formula, space group, case, functional, result
ilmenite-type zinc metagermanate, R-3, "Nb on the Ge site (NbGe), 25% Nb doping", PBEsol+DMFT, highest long-lived on-site d-electron moment in the paramagnetic (PM) phase 0.731 μ_B; largest unscreened (instantaneous) d-shell local moment 1.481 μ_B
FeCo2Ga4, I4/mmm, -, PBEsol+DMFT, highest long-lived on-site d-electron moment in the paramagnetic (PM) phase 0.379 μ_B; largest unscreened (instantaneous) d-shell local moment 1.774 μ_B
barium titanium oxide, P21/m, "Y on the Ba site (YBa), substitution level 1/6", PBEsol+DMFT, highest long-lived on-site d-electron moment in the paramagnetic (PM) phase 0.881 μ_B; largest unscreened (instantaneous) d-shell local moment 1.406 μ_B
(100)-oriented W5Cr surface, C2/m, thickness t = 9.3 Å, PBEsol+DMFT, highest long-lived on-site d-electron moment in the paramagnetic (PM) phase 0.063 μ_B; largest unscreened (instantaneous) d-shell local moment 1.810 μ_B; mass enhancement factor 1.027
wurtzite cadmium selenide, -, "Pd on the Cd site (PdCd), substitution level 1/18", PBEsol+DMFT, highest long-lived on-site d-electron moment in the paramagnetic (PM) phase 0.760 μ_B; largest unscreened (instantaneous) d-shell local moment 1.055 μ_B
L12-ordered CrPt3, -, "Li on the Cr site (LiCr), substitution level 1/8", PBEsol+DMFT, highest long-lived on-site d-electron moment in the paramagnetic (PM) phase 3.600 μ_B; largest unscreened (instantaneous) d-shell local moment 3.824 μ_B
indium sulphide, R-3c, "Pd on the In site (PdIn), substitution level 1/12", PBEsol+DMFT, highest long-lived on-site d-electron moment in the paramagnetic (PM) phase 0.251 μ_B; largest unscreened (instantaneous) d-shell local moment 0.940 μ_B
La2NiCuGe2, P-6m2, -, PBEsol+DMFT, highest long-lived on-site d-electron moment in the paramagnetic (PM) phase 0.083 μ_B; largest unscreened (instantaneous) d-shell local moment 1.026 μ_B; mass enhancement factor 1.127